First-principles data

Ag2CdSnTe4 (I-42m, #121), +1% uniaxial strain parallel to [001] / r2SCAN / volume: 34 Å³/atom
Sn7Ge6Si (R3m) / PBEsol / formation energy per atom: 0.1 eV/atom
chromium(VI) fluoride (R-3, #148) / mBEEF / calculated Eg (direct): 1.986 eV
Ba3CaSn2O8 (P-3m1, #164) / r2SCAN / calculated Eg (direct): 3.535 eV
Sc4AsSe3 (Cmmm, #65), -1.5% uniaxial strain parallel to [010] / r2SCAN / electronic DOS in a window of about ±0.2 eV centered on the Fermi energy: 0.484 states/eV per atom / energy relative to the unstrained structure: 2.941 meV per atom / uniaxial stress σ (positive in tension): -3.054 GPa
HfWSe4 (P2/m, #10), +0.75% (001) biaxial strain / r2SCAN+rVV10 / electronic DOS in a window of about ±0.2 eV centered on the Fermi energy: 0.533 states/eV per atom / energy relative to the unstrained structure: 1.211 meV per atom / mean in-plane stress σ∥ (positive = tensile): 1.093 GPa
MoCoSi (F-43m, #216) / PBEsol (remark: without LO-TO splitting) / highest optical phonon frequency at Γ: 332 cm^-1
Rb3CoH6 (Fm-3m, #225) / MACE-MPA-0 (machine-learned potential) (remark: without LO-TO splitting) / highest optical phonon frequency at Γ: 1823 cm^-1